Simulation summary

Compound & Case & Method & Result \\
\hline
third transition state in the aqueous cleavage of the Ge-Cl bond of Ge(OH)3-Cl by HF & 3 further explicit waters, etchant at 1 mol/L, associative path; at this point: Ge-Cl breaks and H transfer & ωB97M-V/SMD//B3LYP-D4 & WBI(Ge–Cl_leaving) 0.49; intrinsic atomic orbital partial charge on the central germanium atom 1.69 e; net atomic charge of the leaving Cl from IAO population analysis -0.55 e \\
water-solvated Ge(OH)₃-Cl & reactant, before attack at the bond written as a dash & ωB97M-V/SMD//B3LYP-D4 & WBI(Ge–Cl_leaving) 0.84; intrinsic atomic orbital partial charge on the central germanium atom 1.64 e; net atomic charge of the leaving Cl from IAO population analysis -0.35 e; E_HOMO -11.541 eV; ε_LUMO (orbital may be diffuse) 0.350 eV \\
second transition state in the aqueous cleavage of the Ge-Cl bond of Ge(OH)3-Cl by H2O2 (keeping its O-O bond) & 3 further explicit waters, etchant at 1 mol/L, associative path; at this point: Ge-Cl breaks & ωB97M-V/SMD//B3LYP-D4 & WBI(Ge–Cl_leaving) 0.25; intrinsic atomic orbital partial charge on the central germanium atom 1.69 e; net atomic charge of the leaving Cl from IAO population analysis -0.66 e \\
first intermediate in the aqueous cleavage of the Ge-Cl bond of Ge(OH)3-Cl by H3PO4 & 3 further explicit waters, etchant at 1 mol/L, associative path; at this point: adduct & ωB97M-V/SMD//B3LYP-D4 & WBI(Ge–Cl_leaving) 0.59; intrinsic atomic orbital partial charge on the central germanium atom 1.62 e; net atomic charge of the leaving Cl from IAO population analysis -0.52 e \\